Relaxed structures from a DFT study of interstitial N at the Si core of the basal 30° Shockley partial in SiC (P63mc)

They can include metastable forms and reference structures, such as a clean host or a free molecule. Learned potentials proposed many of the starting structures, and made any amorphous part.

The defect in the perfect supercell (C448NSi448, charge +1, net moment 2 μB), relaxed in r2SCAN:
897
Lattice="18.6574 -20.1532 -1.5388 18.6574 20.1532 1.5388 0 0 12.3107" pbc="T T T"
Si 17.74 -17.603 0
C 17.756 -15.721 0
Si 15.979 -15.104 0
Si 21.319 -15.119 0
C 15.987 -13.22 0
C 21.322 -13.232 0
Si 14.21 -12.591 0
Si 19.545 -12.595 0
Si 24.878 -12.599 0
C 14.214 -10.698 0
C 19.547 -10.702 0
C 24.877 -10.706 0
Si 10.663 -10.08 -0.001
Si 15.992 -10.076 0
Si 21.324 -10.079 0
Si 26.654 -10.08 0
C 10.666 -8.191 -0.001
C 15.994 -8.188 0
C 21.324 -8.192 0
C 26.654 -8.192 0
Si 7.12 -7.57 -0.002
Si 12.444 -7.559 -0.001
Si 17.772 -7.558 0
Si 23.101 -7.561 0
Si 28.43 -7.56 0
C 7.125 -5.674 -0.002
C 12.445 -5.665 -0.001
C 17.772 -5.664 0
C 23.1 -5.666 0
C 28.43 -5.665 0
Si 5.357 -5.064 -0.006
Si 10.672 -5.043 -0.001
Si 15.997 -5.04 0
Si 21.324 -5.041 0
Si 26.652 -5.042 0
Si 31.981 -5.04 0
C 5.351 -3.174 0.008
C 10.673 -3.154 -0.001
C 15.997 -3.152 -0.001
C 21.323 -3.153 0
C 26.65 -3.153 0
C 31.98 -3.15 -0.001
Si 3.605 -2.542 -0.021
Si 8.902 -2.523 -0.002
Si 14.222 -2.521 -0.001
Si 19.547 -2.521 0
Si 24.873 -2.522 0
Si 30.199 -2.52 -0.001
C 3.664 -0.657 -0.037
C 8.904 -0.629 -0.004
C 14.221 -0.626 -0.001
C 19.546 -0.626 0
C 24.87 -0.627 0
C 30.188 -0.625 -0.002
Si 15.997 -0.002 -0.001
Si 21.321 -0.003 0
Si 26.644 -0.003 0
Si 20.42 -17.646 1.545
C 15.096 -15.732 1.54
C 20.429 -15.75 1.535
Si 18.649 -15.11 1.542
C 13.323 -13.224 1.539
C 18.656 -13.225 1.539
C 23.988 -13.233 1.538
Si 16.877 -12.591 1.539
Si 22.211 -12.599 1.538
C 11.55 -10.701 1.539
C 16.881 -10.699 1.539
C 22.212 -10.705 1.538
Si 13.327 -10.076 1.538
Si 18.658 -10.076 1.538
Si 23.989 -10.081 1.538
C 8.003 -8.195 1.539
C 13.329 -8.188 1.538
C 18.659 -8.189 1.538
C 23.989 -8.193 1.538
C 29.319 -8.191 1.539
Si 9.781 -7.563 1.538
Si 15.107 -7.557 1.538
Si 20.436 -7.559 1.538
Si 25.765 -7.561 1.539
C 9.784 -5.668 1.538
C 15.108 -5.664 1.538
C 20.436 -5.665 1.538
C 25.765 -5.666 1.539
C 31.095 -5.664 1.539
Si 8.013 -5.049 1.538
Si 13.334 -5.041 1.538
Si 18.66 -5.04 1.538
Si 23.988 -5.042 1.538
Si 29.316 -5.041 1.539
C 8.015 -3.16 1.538
C 13.334 -3.152 1.538
C 18.66 -3.152 1.538
C 23.987 -3.154 1.538
C 29.315 -3.152 1.539
Si 6.252 -2.527 1.539
Si 11.561 -2.521 1.538
Si 16.885 -2.52 1.538
Si 22.21 -2.522 1.538
Si 27.536 -2.521 1.539
Si 32.86 -2.516 1.539
C 1.473 -1.041 1.539
C 6.258 -0.634 1.538
C 11.56 -0.627 1.538
C 16.883 -0.626 1.538
C 22.209 -0.627 1.538
C 27.531 -0.627 1.539
C 32.835 -0.622 1.539
Si 2.928 -0.014 1.539
Si 8.03 -0.003 1.538
Si 13.336 -0.002 1.538
Si 18.659 -0.002 1.538
Si 23.983 -0.003 1.538
Si 29.304 -0.001 1.539
Si 34.596 0.007 1.539
C 2.662 1.848 1.539
C 8.008 1.884 1.538
C 13.332 1.887 1.538
C 18.658 1.887 1.538
C 23.984 1.886 1.539
C 29.309 1.887 1.539
C 34.631 1.894 1.539
Si 4.453 2.516 1.538
Si 9.785 2.519 1.538
Si 15.108 2.518 1.538
Si 20.434 2.517 1.538
Si 25.759 2.517 1.539
Si 31.083 2.521 1.539
C 4.44 4.404 1.538
C 9.777 4.412 1.538
C 15.106 4.413 1.538
C 20.434 4.412 1.538
C 25.762 4.412 1.539
C 31.09 4.415 1.539
Si 8.001 5.037 1.538
Si 13.33 5.037 1.538
Si 18.658 5.035 1.538
Si 23.986 5.034 1.538
Si 29.313 5.037 1.539
C 7.998 6.923 1.538
C 13.328 6.925 1.539
C 18.658 6.925 1.538
C 23.987 6.923 1.538
C 29.316 6.926 1.539
Si 11.551 7.556 1.539
Si 16.881 7.554 1.538
Si 22.211 7.551 1.538
Si 27.54 7.554 1.538
C 22.213 9.448 1.538
C 27.543 9.449 1.538
C 11.551 9.45 1.539
C 16.882 9.451 1.539
Si 13.327 10.074 1.539
Si 18.658 10.069 1.538
Si 23.993 10.064 1.536
C 13.328 11.964 1.539
C 18.66 11.962 1.538
C 23.997 11.954 1.535
Si 15.103 12.593 1.539
Si 20.439 12.578 1.537
C 15.104 14.491 1.539
C 20.447 14.487 1.545
Si 18.649 15.084 1.534
C 18.675 16.974 1.549
Si 16.875 17.642 1.544
C 18.612 -18.189 1.577
Si 17.736 -17.586 3.108
C 17.752 -15.709 3.091
Si 15.976 -15.099 3.082
Si 21.32 -15.119 3.075
C 15.985 -13.216 3.078
C 21.321 -13.232 3.076
Si 14.209 -12.589 3.078
Si 19.545 -12.593 3.078
Si 24.877 -12.599 3.077
C 14.214 -10.697 3.077
C 19.547 -10.701 3.077
C 24.877 -10.706 3.077
Si 10.663 -10.08 3.078
Si 15.992 -10.075 3.077
Si 21.324 -10.079 3.077
Si 26.654 -10.08 3.077
C 10.666 -8.191 3.078
C 15.994 -8.188 3.077
C 21.324 -8.191 3.077
C 26.654 -8.192 3.077
Si 7.12 -7.57 3.079
Si 12.444 -7.559 3.078
Si 17.771 -7.558 3.077
Si 23.101 -7.56 3.077
Si 28.43 -7.56 3.078
C 7.125 -5.674 3.079
C 12.445 -5.665 3.078
C 17.772 -5.664 3.077
C 23.101 -5.666 3.077
C 28.43 -5.665 3.078
Si 5.357 -5.064 3.083
Si 10.672 -5.043 3.078
Si 15.997 -5.04 3.077
Si 21.324 -5.041 3.077
Si 26.652 -5.042 3.078
Si 31.981 -5.04 3.078
C 5.35 -3.174 3.069
C 10.673 -3.154 3.078
C 15.997 -3.152 3.077
C 21.323 -3.153 3.077
C 26.65 -3.153 3.078
C 31.98 -3.15 3.078
Si 3.605 -2.542 3.098
Si 8.902 -2.523 3.079
Si 14.222 -2.52 3.078
Si 19.547 -2.521 3.077
Si 24.873 -2.522 3.077
Si 30.199 -2.52 3.078
C 3.664 -0.657 3.114
C 8.904 -0.629 3.081
C 14.221 -0.626 3.078
C 19.546 -0.626 3.077
C 24.87 -0.627 3.077
C 30.188 -0.625 3.079
C 35.42 -0.618 3.127
Si 5.412 -0.005 3.101
Si 10.679 -0.002 3.079
Si 15.997 -0.002 3.077
Si 21.321 -0.003 3.077
Si 26.644 -0.003 3.078
Si 31.956 0.002 3.083
C 5.344 1.88 3.079
C 10.669 1.886 3.078
C 15.995 1.887 3.077
C 21.321 1.886 3.077
C 26.647 1.886 3.077
C 31.97 1.89 3.08
Si 7.122 2.519 3.078
Si 12.446 2.519 3.078
Si 17.771 2.517 3.077
Si 23.097 2.516 3.077
Si 28.421 2.518 3.078
Si 33.743 2.527 3.083
C 7.111 4.411 3.077
C 12.442 4.413 3.078
C 17.77 4.413 3.077
C 23.098 4.412 3.077
C 28.425 4.413 3.077
Si 5.333 5.034 3.078
Si 10.666 5.037 3.078
Si 15.994 5.036 3.078
Si 21.322 5.034 3.077
Si 26.649 5.035 3.077
Si 31.975 5.042 3.078
C 10.663 6.925 3.078
C 15.993 6.925 3.078
C 21.323 6.924 3.077
C 26.652 6.924 3.078
Si 8.886 7.555 3.077
Si 14.216 7.555 3.078
Si 19.546 7.552 3.077
Si 24.876 7.551 3.077
Si 30.204 7.558 3.077
C 8.886 9.449 3.077
C 19.548 9.45 3.078
C 24.879 9.447 3.078
C 14.216 9.45 3.078
Si 10.662 10.074 3.078
Si 15.991 10.071 3.078
Si 21.326 10.064 3.078
Si 26.657 10.069 3.077
C 15.992 11.961 3.078
C 21.331 11.958 3.078
Si 12.438 12.594 3.078
Si 17.766 12.584 3.078
Si 23.119 12.564 3.077
C 17.768 14.479 3.078
C 23.135 14.459 3.077
Si 21.376 15.012 3.078
Si 15.988 15.114 3.078
N 21.431 16.851 3.078
C 15.991 17.01 3.078
Si 19.647 17.418 3.078
C 18.962 19.819 3.078
Si 37.122 0.113 3.198
C 18.646 -18.257 4.619
Si 20.428 -17.634 4.616
C 15.091 -15.73 4.62
C 20.429 -15.742 4.615
Si 18.652 -15.101 4.622
C 13.322 -13.223 4.617
C 18.657 -13.219 4.619
C 23.988 -13.232 4.616
Si 16.878 -12.589 4.617
Si 22.211 -12.599 4.616
C 11.55 -10.701 4.617
C 16.881 -10.697 4.616
C 22.212 -10.705 4.616
Si 13.327 -10.076 4.617
Si 18.659 -10.075 4.616
Si 23.989 -10.081 4.616
C 8.002 -8.194 4.618
C 13.329 -8.188 4.617
C 18.659 -8.188 4.616
C 23.989 -8.193 4.616
C 29.319 -8.191 4.616
Si 9.78 -7.562 4.617
Si 15.107 -7.557 4.616
Si 20.436 -7.559 4.616
Si 25.765 -7.561 4.616
C 9.782 -5.667 4.617
C 15.108 -5.663 4.616
C 20.436 -5.665 4.616
C 25.765 -5.666 4.616
C 31.095 -5.664 4.617
Si 8.01 -5.047 4.619
Si 13.334 -5.04 4.617
Si 18.661 -5.04 4.616
Si 23.988 -5.042 4.616
Si 29.316 -5.041 4.617
C 8.008 -3.158 4.615
C 13.334 -3.152 4.617
C 18.66 -3.152 4.616
C 23.986 -3.154 4.616
C 29.314 -3.153 4.617
Si 6.241 -2.526 4.623
Si 11.561 -2.521 4.617
Si 16.885 -2.521 4.616
Si 22.21 -2.522 4.616
Si 27.536 -2.522 4.617
Si 32.863 -2.519 4.619
C 0.866 -0.61 4.589
C 6.261 -0.634 4.636
C 11.56 -0.627 4.618
C 16.884 -0.626 4.616
C 22.208 -0.627 4.616
C 27.53 -0.627 4.617
C 32.824 -0.624 4.635
Si 2.666 -0.004 4.603
Si 8.028 -0.003 4.626
Si 13.337 -0.002 4.617
Si 18.66 -0.002 4.616
Si 23.983 -0.003 4.616
Si 29.302 -0.001 4.619
C 2.665 1.878 4.612
C 8.006 1.884 4.618
C 13.332 1.887 4.617
C 18.658 1.887 4.616
C 23.984 1.886 4.616
C 29.308 1.888 4.617
C 34.625 1.901 4.629
Si 4.446 2.514 4.615
Si 9.783 2.519 4.617
Si 15.108 2.518 4.616
Si 20.434 2.517 4.616
Si 25.759 2.517 4.616
Si 31.081 2.522 4.618
C 4.441 4.406 4.615
C 9.776 4.412 4.616
C 15.106 4.413 4.616
C 20.434 4.412 4.616
C 25.761 4.412 4.616
C 31.088 4.416 4.617
Si 8 5.036 4.617
Si 13.33 5.036 4.617
Si 18.658 5.035 4.616
Si 23.986 5.034 4.616
Si 29.312 5.038 4.616
C 7.997 6.923 4.616
C 13.328 6.925 4.616
C 18.658 6.925 4.616
C 23.987 6.923 4.617
C 29.316 6.926 4.617
Si 11.551 7.556 4.617
Si 16.881 7.554 4.616
Si 22.211 7.551 4.617
Si 27.54 7.554 4.617
C 22.213 9.448 4.617
C 27.543 9.449 4.617
C 11.551 9.45 4.616
C 16.882 9.451 4.616
Si 13.327 10.074 4.616
Si 18.658 10.069 4.617
Si 23.993 10.064 4.619
C 13.328 11.964 4.616
C 18.66 11.962 4.617
C 23.997 11.954 4.62
Si 15.103 12.593 4.616
Si 20.439 12.578 4.618
C 15.104 14.491 4.616
C 20.447 14.487 4.61
Si 18.649 15.084 4.622
C 18.675 16.974 4.607
Si 16.875 17.642 4.611
Si 34.577 0.01 4.654
C 3.55 -0.628 6.149
C 21.325 17 6.131
Si 19.542 17.644 6.138
Si 17.756 -17.624 6.155
C 17.761 -15.732 6.155
Si 15.983 -15.106 6.155
Si 21.321 -15.117 6.155
C 15.989 -13.221 6.155
C 21.322 -13.23 6.155
Si 14.211 -12.592 6.155
Si 19.547 -12.589 6.155
Si 24.877 -12.599 6.155
C 14.215 -10.699 6.155
C 19.548 -10.698 6.155
C 24.877 -10.706 6.155
Si 10.663 -10.079 6.156
Si 15.993 -10.074 6.155
Si 21.325 -10.078 6.155
Si 26.654 -10.08 6.155
C 10.665 -8.19 6.156
C 15.994 -8.188 6.155
C 21.325 -8.191 6.155
C 26.654 -8.192 6.155
Si 7.114 -7.563 6.156
Si 12.443 -7.558 6.155
Si 17.772 -7.557 6.155
Si 23.101 -7.56 6.155
Si 28.43 -7.56 6.155
C 7.114 -5.667 6.155
C 12.444 -5.664 6.155
C 17.773 -5.664 6.155
C 23.101 -5.666 6.155
C 28.429 -5.666 6.155
Si 5.34 -5.046 6.157
Si 10.671 -5.042 6.156
Si 15.997 -5.04 6.155
Si 21.324 -5.041 6.155
Si 26.651 -5.042 6.155
Si 31.981 -5.041 6.156
C 5.335 -3.155 6.153
C 10.67 -3.154 6.155
C 15.997 -3.152 6.155
C 21.323 -3.153 6.155
C 26.65 -3.154 6.155
C 31.981 -3.153 6.157
Si 3.562 -2.519 6.153
Si 8.898 -2.522 6.157
Si 14.223 -2.52 6.155
Si 19.548 -2.521 6.155
Si 24.873 -2.522 6.155
Si 30.199 -2.521 6.157
C 8.903 -0.629 6.162
C 14.223 -0.626 6.155
C 19.546 -0.626 6.155
C 24.869 -0.627 6.155
C 30.183 -0.626 6.161
C 35.523 -0.62 6.159
Si 5.339 -0.004 6.155
Si 10.678 -0.002 6.158
Si 15.998 -0.002 6.155
Si 21.321 -0.003 6.155
Si 26.642 -0.003 6.155
Si 31.95 0.002 6.166
Si 37.3 0.009 6.16
C 5.333 1.882 6.154
C 10.668 1.886 6.156
C 15.995 1.887 6.155
C 21.321 1.886 6.155
C 26.645 1.886 6.155
C 31.965 1.892 6.16
Si 7.113 2.516 6.155
Si 12.445 2.518 6.156
Si 17.771 2.517 6.155
Si 23.097 2.516 6.155
Si 28.419 2.519 6.155
Si 33.737 2.531 6.162
C 7.109 4.409 6.155
C 12.441 4.413 6.155
C 17.77 4.413 6.155
C 23.098 4.412 6.155
C 28.424 4.414 6.155
Si 5.332 5.034 6.155
Si 10.665 5.036 6.155
Si 15.994 5.036 6.155
Si 21.322 5.034 6.155
Si 26.648 5.035 6.155
Si 31.972 5.044 6.157
C 10.663 6.924 6.155
C 15.993 6.926 6.155
C 21.323 6.924 6.155
C 26.651 6.924 6.155
Si 8.886 7.555 6.155
Si 14.216 7.556 6.155
Si 19.546 7.553 6.155
Si 24.876 7.552 6.156
Si 30.203 7.559 6.156
C 8.885 9.449 6.155
C 19.547 9.45 6.156
C 24.879 9.447 6.157
C 14.216 9.451 6.155
Si 10.662 10.074 6.155
Si 15.992 10.072 6.155
Si 21.324 10.068 6.156
Si 26.657 10.07 6.156
C 15.993 11.963 6.155
C 21.327 11.961 6.156
Si 12.437 12.594 6.155
Si 17.768 12.587 6.159
Si 23.106 12.585 6.157
C 17.77 14.482 6.16
C 23.107 14.485 6.154
Si 15.989 15.112 6.156
Si 21.331 15.102 6.157
C 15.996 17.001 6.153
C 18.646 -18.257 7.691
Si 20.428 -17.634 7.694
C 15.091 -15.73 7.691
C 20.429 -15.742 7.695
Si 18.652 -15.101 7.688
C 13.322 -13.223 7.694
C 18.657 -13.219 7.691
C 23.988 -13.232 7.694
Si 16.878 -12.589 7.693
Si 22.211 -12.599 7.694
C 11.55 -10.701 7.694
C 16.881 -10.697 7.694
C 22.212 -10.705 7.694
Si 13.327 -10.076 7.694
Si 18.659 -10.075 7.694
Si 23.989 -10.081 7.694
C 8 -8.191 7.694
C 13.33 -8.188 7.694
C 18.659 -8.188 7.694
C 23.989 -8.193 7.694
C 29.319 -8.191 7.694
Si 9.778 -7.56 7.694
Si 15.107 -7.557 7.694
Si 20.436 -7.559 7.694
Si 25.765 -7.561 7.694
C 9.779 -5.665 7.694
C 15.108 -5.663 7.694
C 20.437 -5.665 7.694
C 25.765 -5.666 7.694
C 31.095 -5.666 7.694
Si 8.005 -5.043 7.694
Si 13.334 -5.04 7.694
Si 18.661 -5.04 7.694
Si 23.988 -5.042 7.694
Si 29.315 -5.042 7.694
C 8.002 -3.154 7.694
C 13.334 -3.152 7.694
C 18.66 -3.152 7.694
C 23.986 -3.154 7.694
C 29.314 -3.154 7.694
Si 6.227 -2.522 7.694
Si 11.561 -2.521 7.694
Si 16.885 -2.521 7.694
Si 22.21 -2.522 7.694
Si 27.535 -2.522 7.694
Si 32.866 -2.518 7.694
C 0.883 -0.621 7.694
C 6.222 -0.629 7.694
C 11.564 -0.627 7.694
C 16.884 -0.626 7.694
C 22.208 -0.627 7.694
C 27.525 -0.627 7.694
C 32.857 -0.622 7.694
Si 2.664 0 7.694
Si 8.007 -0.003 7.694
Si 13.338 -0.002 7.694
Si 18.66 -0.002 7.694
Si 23.983 -0.003 7.694
Si 29.295 -0.001 7.694
Si 34.632 0.006 7.694
C 2.663 1.885 7.694
C 8 1.884 7.694
C 13.333 1.887 7.694
C 18.659 1.887 7.694
C 23.983 1.886 7.694
C 29.304 1.888 7.694
C 34.636 1.896 7.694
Si 4.443 2.516 7.694
Si 9.78 2.517 7.694
Si 15.109 2.518 7.694
Si 20.434 2.517 7.694
Si 25.758 2.517 7.694
Si 31.076 2.525 7.694
C 4.441 4.409 7.694
C 9.775 4.411 7.694
C 15.106 4.413 7.694
C 20.434 4.412 7.694
C 25.761 4.412 7.694
C 31.085 4.418 7.694
Si 7.998 5.035 7.694
Si 13.33 5.037 7.694
Si 18.658 5.035 7.694
Si 23.985 5.034 7.694
Si 29.309 5.039 7.694
C 7.997 6.922 7.694
C 13.328 6.925 7.694
C 18.658 6.925 7.694
C 23.987 6.924 7.694
C 29.315 6.927 7.694
Si 11.551 7.556 7.694
Si 16.881 7.555 7.694
Si 22.211 7.553 7.694
Si 27.539 7.555 7.694
C 22.213 9.45 7.695
C 27.543 9.45 7.695
C 11.551 9.45 7.694
C 16.882 9.451 7.694
Si 13.327 10.074 7.694
Si 18.658 10.071 7.695
Si 23.991 10.07 7.695
C 13.328 11.963 7.694
C 18.66 11.963 7.695
C 23.992 11.961 7.695
Si 15.103 12.593 7.695
Si 20.436 12.591 7.695
C 15.104 14.489 7.695
C 20.438 14.491 7.692
Si 18.659 15.116 7.694
C 18.662 17.01 7.686
Si 16.875 17.637 7.693
Si 17.736 -17.586 9.202
C 17.752 -15.709 9.219
Si 15.976 -15.099 9.228
Si 21.32 -15.119 9.235
C 15.985 -13.216 9.232
C 21.321 -13.232 9.234
Si 14.209 -12.589 9.233
Si 19.545 -12.593 9.232
Si 24.877 -12.599 9.233
C 14.214 -10.697 9.233
C 19.547 -10.701 9.233
C 24.877 -10.706 9.233
Si 10.663 -10.079 9.232
Si 15.992 -10.075 9.233
Si 21.324 -10.079 9.233
Si 26.654 -10.08 9.233
C 10.665 -8.19 9.232
C 15.994 -8.188 9.233
C 21.324 -8.191 9.233
C 26.654 -8.192 9.233
Si 7.114 -7.563 9.232
Si 12.443 -7.558 9.232
Si 17.772 -7.558 9.233
Si 23.101 -7.56 9.233
Si 28.43 -7.56 9.233
C 7.114 -5.667 9.233
C 12.444 -5.664 9.232
C 17.772 -5.664 9.233
C 23.101 -5.666 9.233
C 28.429 -5.666 9.233
Si 5.34 -5.046 9.231
Si 10.671 -5.042 9.232
Si 15.997 -5.04 9.233
Si 21.324 -5.041 9.233
Si 26.651 -5.042 9.233
Si 31.981 -5.041 9.232
C 5.335 -3.155 9.235
C 10.67 -3.154 9.232
C 15.997 -3.152 9.233
C 21.323 -3.153 9.233
C 26.65 -3.154 9.233
C 31.981 -3.153 9.232
Si 3.562 -2.519 9.235
Si 8.898 -2.522 9.23
Si 14.223 -2.52 9.232
Si 19.548 -2.521 9.233
Si 24.873 -2.522 9.233
Si 30.199 -2.521 9.232
C 3.55 -0.628 9.239
C 8.903 -0.629 9.226
C 14.223 -0.626 9.233
C 19.546 -0.626 9.233
C 24.869 -0.627 9.233
C 30.183 -0.626 9.227
C 35.523 -0.62 9.23
Si 5.339 -0.004 9.232
Si 10.678 -0.002 9.229
Si 15.998 -0.002 9.233
Si 21.321 -0.003 9.233
Si 26.642 -0.003 9.233
Si 31.95 0.002 9.222
Si 37.3 0.009 9.229
C 5.333 1.882 9.233
C 10.668 1.886 9.232
C 15.995 1.887 9.233
C 21.321 1.886 9.233
C 26.645 1.886 9.233
C 31.965 1.892 9.229
Si 7.114 2.516 9.233
Si 12.445 2.518 9.232
Si 17.771 2.518 9.233
Si 23.096 2.516 9.233
Si 28.419 2.519 9.233
Si 33.737 2.531 9.226
C 7.109 4.409 9.233
C 12.441 4.413 9.232
C 17.77 4.413 9.233
C 23.098 4.412 9.233
C 28.424 4.414 9.233
Si 5.332 5.034 9.233
Si 10.665 5.036 9.232
Si 15.994 5.036 9.233
Si 21.322 5.034 9.233
Si 26.648 5.036 9.233
Si 31.972 5.044 9.232
C 10.663 6.924 9.232
C 15.993 6.926 9.233
C 21.322 6.924 9.233
C 26.651 6.925 9.233
Si 8.886 7.555 9.232
Si 14.216 7.556 9.233
Si 19.546 7.554 9.233
Si 24.875 7.553 9.233
Si 30.203 7.559 9.233
C 8.885 9.449 9.233
C 19.547 9.45 9.233
C 24.878 9.449 9.233
C 14.217 9.451 9.233
Si 10.662 10.073 9.233
Si 15.993 10.074 9.233
Si 21.324 10.071 9.233
Si 26.656 10.072 9.233
C 15.994 11.965 9.233
C 21.325 11.964 9.233
Si 12.437 12.593 9.233
Si 17.77 12.595 9.233
Si 23.104 12.59 9.233
C 17.773 14.494 9.233
C 23.104 14.488 9.233
Si 15.99 15.114 9.233
Si 21.328 15.111 9.233
C 15.992 17.004 9.233
C 21.324 17.002 9.233
Si 19.544 17.637 9.233
C 18.612 -18.189 10.733
Si 34.577 0.01 10.735
Si 20.42 -17.646 10.765
C 15.096 -15.732 10.77
C 20.429 -15.75 10.775
Si 18.649 -15.11 10.769
C 13.323 -13.224 10.771
C 18.656 -13.225 10.771
C 23.988 -13.233 10.772
Si 16.877 -12.591 10.771
Si 22.211 -12.599 10.772
C 11.55 -10.701 10.771
C 16.881 -10.699 10.771
C 22.212 -10.705 10.772
Si 13.327 -10.076 10.771
Si 18.659 -10.076 10.772
Si 23.989 -10.081 10.771
C 8.002 -8.194 10.769
C 13.329 -8.188 10.771
C 18.659 -8.189 10.772
C 23.989 -8.193 10.771
C 29.319 -8.191 10.772
Si 9.78 -7.562 10.771
Si 15.107 -7.557 10.771
Si 20.436 -7.559 10.771
Si 25.765 -7.561 10.772
C 9.782 -5.667 10.771
C 15.108 -5.663 10.771
C 20.436 -5.665 10.771
C 25.765 -5.666 10.772
C 31.095 -5.664 10.772
Si 8.01 -5.047 10.769
Si 13.334 -5.04 10.771
Si 18.661 -5.04 10.771
Si 23.988 -5.042 10.772
Si 29.316 -5.041 10.772
C 8.008 -3.158 10.772
C 13.334 -3.152 10.771
C 18.66 -3.152 10.771
C 23.986 -3.154 10.772
C 29.314 -3.153 10.771
Si 6.241 -2.526 10.765
Si 11.561 -2.521 10.77
Si 16.885 -2.521 10.771
Si 22.21 -2.522 10.772
Si 27.536 -2.522 10.771
Si 32.863 -2.519 10.77
C 0.866 -0.61 10.8
C 6.262 -0.634 10.752
C 11.56 -0.627 10.77
C 16.884 -0.626 10.772
C 22.208 -0.627 10.772
C 27.53 -0.627 10.771
C 32.824 -0.624 10.754
Si 2.666 -0.004 10.785
Si 8.028 -0.003 10.761
Si 13.337 -0.002 10.771
Si 18.66 -0.002 10.772
Si 23.983 -0.003 10.772
Si 29.302 -0.001 10.77
C 2.665 1.878 10.776
C 8.006 1.884 10.77
C 13.332 1.887 10.771
C 18.658 1.887 10.772
C 23.984 1.886 10.772
C 29.308 1.888 10.771
C 34.625 1.901 10.759
Si 4.446 2.514 10.772
Si 9.783 2.519 10.77
Si 15.108 2.518 10.771
Si 20.434 2.517 10.772
Si 25.759 2.517 10.772
Si 31.081 2.522 10.77
C 4.441 4.406 10.772
C 9.776 4.412 10.771
C 15.106 4.413 10.771
C 20.434 4.412 10.771
C 25.761 4.412 10.772
C 31.088 4.416 10.771
Si 8 5.036 10.771
Si 13.33 5.037 10.771
Si 18.658 5.035 10.771
Si 23.985 5.034 10.772
Si 29.312 5.038 10.772
C 7.997 6.923 10.771
C 13.328 6.925 10.771
C 18.658 6.925 10.771
C 23.987 6.924 10.771
C 29.316 6.926 10.771
Si 11.551 7.556 10.771
Si 16.881 7.555 10.771
Si 22.211 7.553 10.771
Si 27.54 7.555 10.771
C 22.213 9.45 10.771
C 27.543 9.45 10.771
C 11.551 9.45 10.771
C 16.882 9.451 10.772
Si 13.327 10.074 10.772
Si 18.658 10.071 10.771
Si 23.991 10.07 10.771
C 13.328 11.963 10.772
C 18.66 11.963 10.771
C 23.992 11.961 10.771
Si 15.103 12.593 10.771
Si 20.436 12.591 10.771
C 15.104 14.489 10.771
C 20.438 14.491 10.774
Si 18.659 15.116 10.772
C 18.662 17.01 10.78
Si 16.875 17.637 10.773
Si 37.122 0.113 12.19
C 35.42 -0.618 12.262
Si 5.412 -0.005 12.287
Si 10.679 -0.002 12.309
Si 31.956 0.002 12.306
C 5.344 1.879 12.309
C 10.669 1.886 12.31
C 15.995 1.887 12.31
C 21.321 1.886 12.31
C 26.647 1.886 12.311
C 31.97 1.89 12.309
Si 7.122 2.519 12.31
Si 12.446 2.519 12.31
Si 17.771 2.517 12.31
Si 23.097 2.516 12.311
Si 28.421 2.518 12.311
Si 33.743 2.527 12.306
C 7.111 4.411 12.31
C 12.442 4.413 12.31
C 17.77 4.413 12.31
C 23.098 4.412 12.31
C 28.425 4.413 12.311
Si 5.333 5.034 12.309
Si 10.666 5.037 12.31
Si 15.994 5.036 12.31
Si 21.322 5.034 12.31
Si 26.649 5.035 12.31
Si 31.975 5.042 12.31
C 10.663 6.925 12.31
C 15.993 6.925 12.31
C 21.322 6.924 12.31
C 26.652 6.924 12.31
Si 8.886 7.555 12.31
Si 14.216 7.555 12.31
Si 19.546 7.553 12.31
Si 24.876 7.552 12.309
Si 30.204 7.558 12.31
C 8.885 9.449 12.31
C 19.547 9.45 12.31
C 24.879 9.447 12.309
C 14.216 9.451 12.311
Si 10.662 10.074 12.31
Si 15.992 10.072 12.31
Si 21.324 10.068 12.309
Si 26.657 10.07 12.309
C 15.993 11.963 12.311
C 21.327 11.961 12.309
Si 12.437 12.594 12.31
Si 17.768 12.587 12.307
Si 23.106 12.585 12.309
C 17.77 14.482 12.306
C 23.107 14.484 12.311
Si 15.989 15.112 12.31
Si 21.331 15.102 12.309
C 15.996 17.001 12.313
C 21.325 17.001 12.334
Si 19.542 17.644 12.327
